First-principles data

PtTiS4 (space group P2/m), at 1.5 GPa | PBE+D3(BJ) | lattice parameter a: 5.297 Å | b lattice parameter: 3.470 Å | lattice parameter c: 5.740 Å | mass density: 5.846 g cm⁻³ | average nearest-neighbor distance: 2.404 Å | minimum first-shell distance around Ti: 2.404 Å
Sr3Hf2SnO9 (space group P-3m1), +1.6% biaxial strain in the (0001) plane | PBEsol | strain along the (0001) plane normal: -1.248 %